DFT results

Task: estimate the r2SCAN+rVV10 result for Hg2As3Br in C2/c.
Answer: density 7.68 g/cc, energy relative to the most stable decomposition products -33 meV per atom and cohesive energy 2.23 eV atom⁻¹

Q: What does GGA-PBEsol give for HfTaPb5Te in P4/nmm?
A: The density is 11.59 g/cc and the density of states at the Fermi level is 0.57 per eV per atom.

Task: estimate the r²SCAN result for YGaTe2 in R-3m.
Answer: density 5.47 g/cc, energy relative to the most stable decomposition products 100 meV per atom and cohesive energy 3.95 eV atom⁻¹

Q: What does r2SCAN+rVV10 give for HgReO4 in P21/c?
A: The density is 7.62 g/cc, the energy relative to the most stable decomposition products is -30 meV per atom and the cohesive energy is 4.78 eV atom⁻¹.
When HgReO4 (phase not stated) is measured, the density is 7.23 g/cm³.

Q: What does r2SCAN+rVV10 give for Li2TlB2 in R-3m?
A: The density is 5.81 g/cc, the energy relative to the most stable decomposition products is 104 meV per atom, the cohesive energy is 3.79 eV atom⁻¹ and the density of states at the Fermi level is 0.22 per eV per atom.

Q: What does r2SCAN+rVV10 give for Ra3BaI8 in Pm-3m?
A: The density is 5.17 g/cc, the energy relative to the most stable decomposition products is 34 meV per atom and the cohesive energy is 3.61 eV atom⁻¹.

Q: What does r²SCAN give for BeTeO4 in C2221?
A: The density is 3.98 g/cc and the cohesive energy is 4.38 eV atom⁻¹.

Q: What does r2SCAN+rVV10 give for ordered In0.5Ga0.5Se in R3m?
A: The density is 5.28 g/cc, the energy relative to the most stable decomposition products is 29 meV per atom and the cohesive energy is 3.41 eV atom⁻¹.